DFT results

We ran MACE-MPA-0 (machine-learned potential) on Cl substituting for Se (site 1 of 2) in Sc5SbSe4 (space group C2/m) (1 in 12) and found that its energy of substitution is 0.77 eV.
When Bi_Se in GeSe2 (space group I-42d) (substituted fraction x = 1/32) is calculated with r²SCAN, the energy of substitution is 1.22 eV.